Computed values

formula; symmetry; case; theory; remark; result
RhCo3Si4; R3; +2.4% biaxial strain in the (0001) plane; MACE-MPA-0 (machine-learned potential); -; "energy relative to the unstrained cell 15.61 meV/atom; mean in-plane stress, positive in tension 8.755 GPa"
alpha-Zr; -; +2% equibiaxial strain in (10-10); MACE-MPA-0 (machine-learned potential); -; "energy relative to the unstrained cell 8.407 meV/atom; mean in-plane stress, positive in tension 2.852 GPa"
tetragonal BaTiO3; P4mm; +1% uniaxial strain along [100], other dimensions held; rigid-ion Morse (force field); doubtful; "energy relative to the unstrained cell 0.880 meV/atom; uniaxial stress, positive in tension 2.163 GPa"
ordered Ta1.5Nb1.5Ge; R32, No. 155; -0.75% [0001] uniaxial strain; PET-OMAD-S (machine-learned potential); -; "energy relative to the unstrained cell 0.444 meV/atom; uniaxial stress, positive in tension -1.149 GPa"
Co4GeSi3; R3; +0.5% uniaxial strain along [0001]; MACE-MPA-0 (machine-learned potential); -; "energy relative to the unstrained cell 0.267 meV/atom; uniaxial stress, positive in tension 1.534 GPa"
3R-WS2; R3m, No. 160; -3.6% equibiaxial strain in (0001); GFN1-xTB (tight binding); -; "energy relative to the unstrained cell 35.73 meV/atom; mean in-plane stress, positive in tension -10.01 GPa"
RbAlO2; Fd-3m; +0.8% biaxial strain in the (001) plane; PET-OMAD-S (machine-learned potential); -; "energy relative to the unstrained cell 0.514 meV/atom; mean in-plane stress, positive in tension 0.632 GPa"
ordered Zr0.5Hf0.5O2; P-4m2, No. 115; +3.6% [110] uniaxial strain; DFT (PBE); -; "energy relative to the unstrained cell 17.68 meV/atom; uniaxial stress, positive in tension 14.06 GPa"
S2 Se2 Sn1 Zr1; C2, No. 5; +1.5% [010] uniaxial strain; DFT (PBE); -; "energy relative to the unstrained cell 0.254 meV/atom; uniaxial stress, positive in tension 0.140 GPa"
SiS2-type BeCl2; -; (001) plane strained biaxially by +3.6%, remaining dimensions unchanged; PET-OMat-S+D3(BJ) (machine-learned potential); -; "energy relative to the unstrained cell 2.967 meV/atom; mean in-plane stress, positive in tension 0.529 GPa"
zinc-blende CdSe; F-43m, No. 216; +1% equibiaxial strain in (001); bond-order (force field); -; "energy relative to the unstrained cell 1.119 meV/atom; mean in-plane stress, positive in tension 0.623 GPa"
NiAl; R-3m; +4.5% biaxial strain in the (0001) plane; MEAM (force field); -; "energy relative to the unstrained cell 16.08 meV/atom; mean in-plane stress, positive in tension 4.444 GPa"